Calculations on an interstitial ruthenium atom in zinc-blende GaAs (No. 216) (net spin 0 μB at charge +2 and 1 μB at charge +1) with DFT-HSE06 yield a total mass-weighted distortion ΔQ (+2/+1) of 3.04 amu^½ Å and a largest shift in atomic position between the relaxed +2 and +1 charge states of 0.14 Å.

With DD-r²SCAN, we obtain for Ru on Ti's site in tetragonal SrTiO3 (I4/mcm) (net spin 3 μB at charge +1 and 2 μB at charge 0) (remark: depends on the cell's size; may include a distortion of the host itself) a total mass-weighted distortion ΔQ (+1/0) of 1.60 amu^½ Å and a largest shift in atomic position between the relaxed +1 and 0 charge states of 0.09 Å.